Fe2Ni(0 1 0) slab in No. 63, terminated by FeNi over 2 Fe; r2SCAN; work function 4.59 eV
Ir3Si2(0001) slab in No. 164, terminated by a half layer of Ir over Si; r2SCAN; work function 5.23 eV
Ti3SiN in Cmcm, (130) surface, ending in Si over Ti; r2SCAN; work function 4.05 eV
SmAuSn(10-12) slab in No. 186, terminated by Sn over Sm2Au; r2SCAN; work function 4.01 eV
Tl in Im-3m, (100) surface, ending in Tl over Tl; r2SCAN; work function 3.49 eV [observed: Tl (β, Im-3m): work function = 3.78 eV (polycrystal, 533 K, photoemission)]
TiNbN2(1 0 0) slab in No. 123, terminated by a half layer of NbN over TiN; r2SCAN; work function 2.83 eV
Nb9O21(PO4) in I-4, (120) surface, ending in O over O, O, O and O; r2SCAN; work function 6.46 eV
DyPd2Sn in Fm-3m, (110) surface, ending in DyPd2Sn over DyPd2Sn; r2SCAN; work function 3.49 eV
BiInS2(01-12) slab in No. 166, terminated by S over BiIn; r2SCAN+rVV10; work function 4.61 eV
SrNi2P2 in I4/mmm, (001) surface, ending in half a plane of Sr over P; r2SCAN; work function 1.50 eV
TaNbC2(0001) slab in No. 166, terminated by a half layer of Nb over C; r2SCAN; work function 3.33 eV
HfZrMnRh(1 0 1) slab in No. 99, terminated by Mn over Zr; r2SCAN; work function 3.90 eV
LaIr4B4(1 1 0) slab in No. 86, terminated by a half layer of La over B; r2SCAN; work function 2.71 eV
Mg2CoRh5B2 in P4/mbm, (210) surface, ending in Mg over Mg and CoRh3; r2SCAN; work function 4.14 eV
AgTe2Se(1 1 2) slab in No. 107, terminated by TeSe over AgTe; r2SCAN+rVV10; work function 4.41 eV
DyCuPb in P63mc, (10-12) surface, ending in Pb over Dy2Cu; r2SCAN; work function 4.02 eV
quadruple perovskite CaCu3Ru4O12(1 1 0) slab, terminated by a half layer of O over O; r2SCAN; work function 4.89 eV
half-Heusler TbNiSb(1 0 0) slab in No. 216, terminated by a half layer of Ni over TbSb; r2SCAN; work function 3.36 eV
GdCu2Sn2(1 0 0) slab in No. 129, terminated by GdCu2Sn2 over GdCu2Sn2; r2SCAN; work function 4.22 eV
GdAgGe in P-62m, (0001) surface, ending in Ag3Ge2 over Gd3Ge; r2SCAN; work function 4.77 eV
SmOs2 in P63/mmc, (10-10) surface, ending in Sm2Os over 2 Os; r2SCAN; work function 2.89 eV
Hf6N5 in C2/m, (001) surface, ending in 2 N over 3 Hf; r2SCAN; work function 5.03 eV
CePt4In(1 1 1) slab in No. 216, terminated by a half layer of In over 3 Pt; r2SCAN; work function 4.42 eV
La2MgIn8(0 0 1) slab in No. 123, terminated by 2 In over LaIn; r2SCAN; work function 4.04 eV
Ru4Al13(0 1 0) slab in No. 12, terminated by 2 Ru over a half layer of Al, 2 Al, 8 Al and Ru8Al17; r2SCAN; work function 4.41 eV
Y5AlTe4(1 0 0) slab in No. 87, terminated by a half layer of YTe over Te; r2SCAN+rVV10; work function 2.97 eV
TiV2C2(0 0 1) slab in No. 71, terminated by Ti over C; r2SCAN; work function 3.17 eV
hexagonal Ni3Sn(10-10) slab, terminated by NiSn over 2 Ni; r2SCAN; work function 4.50 eV
La3Pd2ZnIn3(0001) slab in No. 189, terminated by Pd2In3 over La3Zn; r2SCAN; work function 4.22 eV
ZrTiAs(1 0 1) slab in No. 139, terminated by a half layer of Ti over Zr; r2SCAN; work function 3.26 eV
SrAg2Si2(0 0 1) slab in No. 139, terminated by a half layer of Ag over Si; r2SCAN; work function 3.99 eV
rock-salt TaC in Fm-3m, (110) surface, ending in TaC over TaC; r2SCAN; work function 3.99 eV [observed: TaC (Fm-3m): work function = 3.93 eV (298 K)]